formula; symmetry; functional; result; expt.
tetragonal Cu1 O3 Zn2; I-4m2, No. 119; DFT-PBEsol; "theoretical density 5.760 g/cc; avg. NN distance rNN 1.960 Å; unit-cell parameter a 3.189 Å; mean distance between the copper site and the 4 closest atoms 1.958 Å"; -
CsCl-type TiZn; -; DFT-PBE; "theoretical density 6.064 g/cc; avg. NN distance rNN 2.721 Å; unit-cell parameter a 3.142 Å; mean distance between the titanium site and the 8 closest atoms 2.721 Å"; a = 3.146 Å (B2 (CsCl type))
WCoAl2; P4/mmm; DFT-PBEsol; "theoretical density 9.354 g/cc; avg. NN distance rNN 2.506 Å; unit-cell parameter a 2.739 Å; c 7.024 Å; mean distance between the tungsten site and the 8 closest atoms 2.778 Å"; -
monoclinic Hf1 O8 Si3; P2/m, No. 10; DFT (r2SCAN); "theoretical density 6.081 g/cc; avg. NN distance rNN 1.811 Å; unit-cell parameter a 4.323 Å; lattice parameter b 2.808 Å; c 8.789 Å; β (conventional cell) 90.24 °"; -
rhombohedral Ag1 Au4 In1 La2; R-3m, No. 166; DFT-PBE; "theoretical density 11.30 g/cc; avg. NN distance rNN 3.022 Å; unit-cell parameter a 4.939 Å; c 26.87 Å; mean distance between the indium site and the 14 closest atoms 3.356 Å"; -
AgInSi; I4mm; rev-vdW-DF2; "theoretical density 7.109 g/cc; avg. NN distance rNN 2.872 Å; unit-cell parameter a 3.082 Å; c 12.33 Å; mean distance between the silver site and the 4 closest atoms 2.767 Å"; -
orthorhombic Ba1 Mo1 O3; Cmcm, No. 63; DFT-PBEsol; "theoretical density 6.839 g/cc; avg. NN distance rNN 2.147 Å; unit-cell parameter a 3.276 Å; lattice parameter b 10.82 Å; c 7.710 Å; mean distance between the barium site and the 8 closest atoms 2.739 Å"; Ba1 Mo1 O3 (perovskite type, Pm-3m): density = 7.079 g/cm³ (X-ray cell volume)
tetragonal K1 Nb2 O6 Sc1; P4/mmm, No. 123; DFT-PBE; "theoretical density 4.740 g/cc; avg. NN distance rNN 2.147 Å; unit-cell parameter a 4.019 Å; c 7.936 Å; mean distance between the niobium site and the 6 closest atoms 2.006 Å"; -
trigonal Ag1 Cu1 In1; P3m1, No. 156; DFT-PBE; "theoretical density 8.968 g/cc; avg. NN distance rNN 2.754 Å; unit-cell parameter a 4.562 Å; c 2.941 Å; mean distance between the silver site and the 11 closest atoms 2.956 Å"; -
HfSnTe4; Imma; DFT-PBEsol; "theoretical density 7.176 g/cc; avg. NN distance rNN 2.880 Å; unit-cell parameter a 7.777 Å; lattice parameter b 8.110 Å; c 11.85 Å; mean distance between the tellurium site and the 3 closest atoms 2.925 Å"; -
cubic Gd1 La1 Ni4; F-43m, No. 216; DFT-PBEsol; "theoretical density 9.612 g/cc; avg. NN distance rNN 2.669 Å; unit-cell parameter a 7.159 Å; mean distance between the nickel site and the 6 closest atoms 2.531 Å"; -
tetragonal Hf1 O7 Sr3 Zr1; I4mm, No. 107; DFT-PBEsol; "theoretical density 6.101 g/cc; avg. NN distance rNN 2.182 Å; unit-cell parameter a 4.105 Å; c 20.82 Å; mean distance between the zirconium site and the 6 closest atoms 2.064 Å"; -